Simulation summary

Crystal; Symmetry; Theory; Elastic modulus c11 [GPa]; Elastic modulus c12 [GPa]; Elastic modulus c13 [GPa]; Elastic modulus c22 [GPa]; Elastic modulus c23 [GPa]; Elastic modulus c33 [GPa]
Sr2AgIn2; C2/m; r²SCAN; 55.4; 26.7; 22.7; 61.7; 27.0; 59.1